First-principles data

monoclinic CuAuTeSe3 [P21/m] | r2SCAN | gold electric field gradient (Vzz) 22.9 ×10²¹ V/m² | asymmetry parameter η of the Au EFG tensor 0.11
C15 LaOs2 | r2SCAN | osmium electric field gradient (Vzz) -24.9 ×10²¹ V/m² | asymmetry parameter η of the Os EFG tensor 0.00 | absolute value of the nuclear quadrupole coupling constant of osmium 517 MHz | highest NQR transition frequency for Os 258 MHz
monoclinic MnNi2PdPt [P21/m] | r2SCAN | platinum electric field gradient (Vzz) -2.85 ×10²¹ V/m² | asymmetry parameter η of the Pt EFG tensor 0.63
orthorhombic Y7AuSe5 [Cmcm] | r2SCAN+rVV10 | gold electric field gradient (Vzz) -17.4 ×10²¹ V/m² | asymmetry parameter η of the Au EFG tensor 0.69 | absolute value of the nuclear quadrupole coupling constant of gold 230 MHz | highest NQR transition frequency for Au 124 MHz
triclinic Sr3OsO6 [P-1] | r2SCAN | osmium electric field gradient (Vzz) -19.6 ×10²¹ V/m² | asymmetry parameter η of the Os EFG tensor 0.05 | absolute value of the nuclear quadrupole coupling constant of osmium 408 MHz | highest NQR transition frequency for Os 204 MHz
CuHgSI [Pna21] | r2SCAN+rVV10 | mercury electric field gradient (Vzz) -56.0 ×10²¹ V/m² | asymmetry parameter η of the Hg EFG tensor 0.17
orthorhombic Mn2RhAu [Pmmm] | r2SCAN | gold electric field gradient (Vzz) -16.4 ×10²¹ V/m² | asymmetry parameter η of the Au EFG tensor 0.56 | absolute value of the nuclear quadrupole coupling constant of gold 217 MHz | highest NQR transition frequency for Au 114 MHz
tetragonal HfRhPtAl [I-4m2] | r2SCAN | hafnium electric field gradient (Vzz) -2.82 ×10²¹ V/m² | absolute value of the nuclear quadrupole coupling constant of hafnium 230 MHz | highest NQR transition frequency for Hf 49.2 MHz
orthorhombic Ba2AuGa5 [Cmcm] | r2SCAN | gold electric field gradient (Vzz) 51.0 ×10²¹ V/m² | asymmetry parameter η of the Au EFG tensor 0.44 | absolute value of the nuclear quadrupole coupling constant of gold 674 MHz | highest NQR transition frequency for Au 348 MHz
monoclinic Pd4Pt2Bi [C2/m] | r2SCAN | platinum electric field gradient (Vzz) 4.16 ×10²¹ V/m² | asymmetry parameter η of the Pt EFG tensor 0.24
tetragonal PdPt2Cu5 [I4/mmm] | r2SCAN | platinum electric field gradient (Vzz) 5.05 ×10²¹ V/m² | asymmetry parameter η of the Pt EFG tensor 0.72
tetragonal Y3IrAu2 [P4/mmm] | r2SCAN | iridium electric field gradient (Vzz) -0.85 ×10²¹ V/m² | asymmetry parameter η of the Ir EFG tensor 0.00 | absolute value of the nuclear quadrupole coupling constant of iridium 16.8 MHz | highest NQR transition frequency for Ir 8.38 MHz | gold electric field gradient (Vzz) 0.39 ×10²¹ V/m² | asymmetry parameter η of the Au EFG tensor 0.00
Ti2AuZn3 [Fmmm] | r2SCAN | gold electric field gradient (Vzz) 23.5 ×10²¹ V/m² | asymmetry parameter η of the Au EFG tensor 0.03 | absolute value of the nuclear quadrupole coupling constant of gold 311 MHz | highest NQR transition frequency for Au 156 MHz
rhombohedral NaCa3IrO6 [R-3c] | r2SCAN | iridium electric field gradient (Vzz) 24.6 ×10²¹ V/m² | asymmetry parameter η of the Ir EFG tensor 0.24 | absolute value of the nuclear quadrupole coupling constant of iridium 486 MHz | highest NQR transition frequency for Ir 246 MHz
Rh2RuIrSe8 [P2/m] | r2SCAN | iridium electric field gradient (Vzz) -10.9 ×10²¹ V/m² | asymmetry parameter η of the Ir EFG tensor 0.34 | absolute value of the nuclear quadrupole coupling constant of iridium 214 MHz | highest NQR transition frequency for Ir 109 MHz
orthorhombic CsAuThTe3 [Cmcm] | r2SCAN+rVV10 | gold electric field gradient (Vzz) -3.81 ×10²¹ V/m² | asymmetry parameter η of the Au EFG tensor 0.04
hexagonal CaPt2Cu3 [P6/mmm] | r2SCAN | platinum electric field gradient (Vzz) -9.27 ×10²¹ V/m² | asymmetry parameter η of the Pt EFG tensor 0.00
Cu14AuGe [Amm2] | r2SCAN | gold electric field gradient (Vzz) -11.5 ×10²¹ V/m² | asymmetry parameter η of the Au EFG tensor 0.84 | absolute value of the nuclear quadrupole coupling constant of gold 152 MHz | highest NQR transition frequency for Au 84.3 MHz
hexagonal CaIr6Ge3Si [P-6m2] | r2SCAN | silicon electric field gradient (Vzz) 0.95 ×10²¹ V/m²
rhombohedral Sr3Pd8Pt [R-3m] | r2SCAN | platinum electric field gradient (Vzz) -22.8 ×10²¹ V/m² | asymmetry parameter η of the Pt EFG tensor 0.00
orthorhombic Ba2AuNpS5 [Cmc21] | r2SCAN+rVV10 | gold electric field gradient (Vzz) 23.5 ×10²¹ V/m² | asymmetry parameter η of the Au EFG tensor 0.91 | absolute value of the nuclear quadrupole coupling constant of gold 310 MHz | highest NQR transition frequency for Au 175 MHz
PtCu15Zn4 [P4/mmm] | r2SCAN | platinum electric field gradient (Vzz) 1.27 ×10²¹ V/m² | asymmetry parameter η of the Pt EFG tensor 0.00
orthorhombic K3Ir(CN)6 [Pbcn] | r2SCAN | iridium electric field gradient (Vzz) -2.67 ×10²¹ V/m² | asymmetry parameter η of the Ir EFG tensor 0.17 | absolute value of the nuclear quadrupole coupling constant of iridium 52.6 MHz | highest NQR transition frequency for Ir 26.4 MHz
tetragonal Ag6AuSb [P4/mmm] | r2SCAN | gold electric field gradient (Vzz) -6.61 ×10²¹ V/m² | asymmetry parameter η of the Au EFG tensor 0.00 | absolute value of the nuclear quadrupole coupling constant of gold 87.5 MHz | highest NQR transition frequency for Au 43.7 MHz